First-principles data

Na2CdSTe (Cm, monoclinic) | r²SCAN | static dielectric constant κ: 11.0
Hf3PdAg2 (P4/mmm, tetragonal) | r2SCAN+SOC | computed VBM–CBM gap: 0.00 eV
NaAlVO4 (I-4, tetragonal) | PBEsol+SOC | magnetic moment per atom: 0.14 μB/atom
NiZrF6 (Fm-3m, cubic), under biaxial strain of +1.5% in the (001) plane | PET-OMat-S (machine-learned potential) (remark: without LO-TO splitting) | highest-frequency Γ mode without LO–TO splitting: 634 cm^-1
InBSb2 (P-4m2), -0.8% uniaxial strain along [001] | PBEsol | average Poisson strain: 0.283 %
Ti3Cu (Pm-3n, cubic) | PBEsol | bulk modulus B: 135 GPa
SrAlInSnO6 (R3, rhombohedral) | SevenNet-l3i5 (machine-learned potential) | bulk modulus B: 135 GPa
NaCaLaF6 (P3, trigonal), under biaxial strain of -2% in the (0001) plane | HSE06 | computed E_g (direct): 9.828 eV